{"formula": "Mo((CH3)3CN)2(CH3NCH2)(N(CH3)2) adsorbed on Si-terminated Mo3Si(110)", "xc": "rev-vdW-DF2", "remark": "this method missed its lab check", "formation energy (against Mo(s), CH4(g), NH3(g) and H2(g)) [eV]": 7.80}
{"formula": "Cu(CF3C(O)CC(CF3)O)(hfac) adsorbed on Al-terminated θ-CuAl2(001)", "case": "hfac: hexafluoroacetylacetonate", "xc": "rev-vdW-DF2", "remark": "this method missed its lab check", "formation energy (against Cu(s), H2O(g), CH4(g), HF(g) and H2(g)) [eV]": 15.16}
{"formula": "F interstitial in amorphous In-Ga-Zn-O (In:Ga:Zn = 4:2:3)", "case": "site where it relaxes to a fluoride ion in charge state -1, F coordinated to two In atoms at 2.09 and 2.09 Å, EF at the CBM, relative to ½F2", "xc": "hybrid DFT (HSE06)", "remark": "a learned potential made the glass; not checked against measurements; one site in one model; includes a lasting rearrangement of the glass", "formation energy (charge -1) [eV]": -3.99}
{"formula": "F_O in amorphous In-Ga-Zn-O (In:Ga:Zn = 1:4:1)", "case": "O site whose first shell was Ga (1.85, 1.90, 2.13 Å) and Zn (2.20 Å), electron chemical potential at the CBM, atomic chemical potentials set by ½F2 and ½O2", "xc": "DD-PBE0", "remark": "a learned potential made the glass; not checked against measurements; one site in one model", "formation energy (charge +1) [eV]": -0.02, "formation energy (charge -1) [eV]": 0.37}